Simulation summary

Crystal, Case, Functional, Remark, ¹⁷O QCC (C_Q) [MHz]
low-density amorphous structure of InGaZnO4 at 5.24 grams per cubic centimetre, "O atom (bonded to 1 In and 2 Zn at 1.89 to 2.07 Å), defect-free quenched configuration #4", r2SCAN with semicore states, such values missed their lab check; a learned potential made the glass, 6.01